Computed values

Cu₄ZrSe₄ (P2/m) by DFT (r2SCAN) => mass that the first step gives off as Se 11.9 %